First-principles data

| Crystal | Space group | System | Theory | Remark | Result |
|---|---|---|---|---|---|
| BAl3P2As2 | #156 | - | r2SCAN+D3(BJ) | without LO-TO splitting | top zone-centre optical mode 683 1/cm |
| cadmium tin oxide (CdSn3O4) | #99 | - | rev-vdW-DF2 | - | ρ 6.130 g/cm³; mean nearest-neighbour (NN) spacing 2.230 Å; cell length a 3.920 Å; lattice parameter c 9.389 Å; mean distance d_avg of the 4 nearest atoms from the Cd site 2.206 Å |
| niobium molybdenum nitride (NbMoN2) | #25 | - | DFT (PBEsol) | - | atomic volume 10.4 Å^3/atom |
| W2Mo2SSe7 | Cm | -0.75% biaxial strain in the (100) plane | GFN1-xTB (tight binding) | doubtful | conduction-band effective mass 0.75 m0 |
| Cs2BrI | #123 | -1.5% biaxial strain in the (001) plane | MACE-MPA-0 (machine-learned potential) | - | atomic volume 45.3 Å^3/atom |
| scandium tantalum oxide (ScTaO4) | #115 | - | DFT (PBEsol) | - | computed minimum direct band gap 2.874 eV |
| W3Ag intermetallic | #10 | - | AM05 | - | atomic volume 15.9 Å^3/atom |
| Mn3Co3Pt2 intermetallic | #115 | +1% uniaxial strain along [001] | PET-OMat-S (machine-learned potential) | - | atomic volume 12.7 Å^3/atom |
| Al2PSb | R3m | - | PBE0@PBE | - | computed energy gap 1.67 eV |
| PtNiGeSi | Pm | +2.4% biaxial strain in the (001) plane | DFT (PBE) | - | distance from platinum to the furthest atom in its first coordination sphere 3.036 Å; strain perpendicular to the (001) plane -2.597 % |
| Zr3Ag | Pm-3m | -1.5% biaxial strain in the (001) plane | DFT (r2SCAN) | - | lowest zone-centre optic mode frequency (negative when imaginary) 99.09 1/cm |
| Mg3Mn18Sn7 intermetallic | #146 | - | DFT (PBE) | - | maximum local spin moment 3.020 μ_B |
| ScGaP2O8 | P-4 | +1% biaxial strain in the (001) plane | DFT (PBEsol) | - | atomic volume 17.4 Å^3/atom |
| cadmium tin antimonide (CdSnSb2) | #160 | +0.75% uniaxial strain along [1-100] | DFT (PBEsol) | - | density of states N(E) averaged over approximately EF ± 0.2 eV 0.217 states/eV per atom; mean Fermi velocity ⟨vF⟩ 4.593 10⁵ m/s; energy relative to the unstrained structure 0.242 meV per atom; axial stress under uniaxial loading (tensile positive) 0.277 GPa |
| HfSnS2Se2 | P3m1 | -2.25% uniaxial strain along [11-20] | rVV10 | - | lowest zone-centre optic mode frequency (negative when imaginary) 18.36 1/cm |
| FeMg3Si2O8 | #26 | +1% biaxial strain in the (001) plane | DFT (PBEsol) | - | atomic volume 10.6 Å^3/atom |